Formula	Symmetry	System	Method	Remark	Voronoi spin population of the atom [electrons]
diamond cubic Si	Fd-3m	Zn on Si's site next to interstitial C, charge -1, spin 1/2, about C2v symmetry, nucleus: Si with 4 Si at 2.37 to 2.46 Å, 3.84 Å from the atom with the most spin, mean of 2 alike	DD-PBE0 on HSE06 geometries	a lower, rearranged state exists	0.003